Simulation summary

r2SCAN predicts that NbMo2Pt2Si6 (space group Cm) has a mean bond length between the Si site and its 12 nearest neighbours of 2.780 angstrom.
r2SCAN predicts that Sn3Cd4SeTe6 (space group C2/m) (constrained to the Sn3Ge4SeTe6 lattice) has a calculated band-gap energy of 0.0 eV.
HSEsol gives BeZrIrAl (space group F-43m) a calculated band-gap energy of 0.9 eV.
r2SCAN predicts that Y2PdCu3Ga4 (space group P-4m2) has a bulk elastic modulus of 107 GPa.